hexagonal tantalum diboride, (10-11) surface, 12.4 Å thick film / HSE06 (remark: doubtful: it includes the strain energy of another functional's geometry) / surface energy σ: 1.6 J/m²
HfTa<sub>4</sub>C<sub>5</sub> (tetratantalum hafnium pentacarbide) (No. 87), (001) surface, 4.5 Å thick film / HSE06 (remark: doubtful: it includes the strain energy of another functional's geometry) / surface energy σ: 1.9 J/m²
La<sub>2</sub>Cu<sub>3</sub>Ga<sub>6</sub> (No. 189), (10-10) surface, 13.1 Å thick film / r2SCAN (remark: doubtful: the cells may differ in a second way, such as a distortion that only some of them made, so their differences needn't come from the stated change) / surface energy σ: 1.2 J/m²
MgRu<sub>2</sub>Al<sub>3</sub> (No. 123), (110) surface, 8.7 Å thick film / SevenNet-l3i5 (machine-learned potential) / surface energy σ: 1.6 J/m²
CdHg<sub>2</sub>S<sub>3</sub> (No. 9), (010) surface, 12.4 Å thick film / Stillinger-Weber (force field) / surface energy σ: 0.8 J/m²
WTiSiGe<sub>3</sub> (No. 5), (100) surface, 6.3 Å thick film / r2SCAN+SOC (remark: doubtful: it includes the strain energy of another functional's geometry) / surface energy σ: 1.6 J/m²
Fe2ZnAl (I-4m2), (100) surface, 5.4 Å film / PET-OMat-S (machine-learned potential) / surface energy σ: 1.8 J/m²
TlCoBiCl<sub>6</sub> (No. 149), (11-20) surface, 13.4 Å thick film / r2SCAN / surface energy σ: 0.1 J/m²
LaRhNiSnAs (No. 129), (101) surface, 11.9 Å thick film / r2SCAN+rVV10 (remark: doubtful: it includes the strain energy of another functional's geometry) / surface energy σ: 1.3 J/m²
Pb<sub>4</sub>Cd<sub>2</sub>S<sub>3</sub>Se<sub>3</sub> (No. 12), (010) surface, 18.5 Å thick film / r2SCAN+rVV10+SOC (remark: doubtful: it includes the strain energy of another functional's geometry) / surface energy σ: 0.5 J/m²
TaPt<sub>8</sub> (No. 139), (001) surface, 3.9 Å thick film / HSE06 (remark: doubtful: it includes the strain energy of another functional's geometry) / surface energy σ: 2.2 J/m²
Cd3ZnS3Te (P3m1), (11-20) surface, 4.1 Å film / HSE06 / surface energy σ: 0.2 J/m²